Simulation summary

| Compound | Symmetry | Case | measured | Functional | Ionization energy [eV] |
|---|---|---|---|---|---|
| monoclinic iron(III) fluoride(001) surface | P2$_{1}$/m | - | - | r2SCAN+U | 9.56 |
| ZrO2 | C2/m | (100) surface | - | r2SCAN meta-GGA | 7.64 |
| R-niobium(V) oxide(311) surface | C2/m | - | Nb2O5 (phase not stated): ionisation energy = 7.79 eV | r2SCAN meta-GGA | 8.87 |
| monoclinic CsAgI$_{2}$(010) surface | C2/c | - | - | r2SCAN meta-GGA | 5.54 |
| hexagonal ZnGaAsPo(11-20) surface | P6$_{3}$mc | - | - | r2SCAN meta-GGA | 5.08 |
| triclinic Re$_{3}$Se$_{4}$F(001) surface | P-1 | - | - | r2SCAN+rVV10 | 6.56 |
| Cs2Au2Hg | I4/mmm | (110) surface | - | r2SCAN meta-GGA | 3.52 |
| tetragonal LaMoN$_{3}$(100) surface | P4mm | - | - | r2SCAN meta-GGA | 4.98 |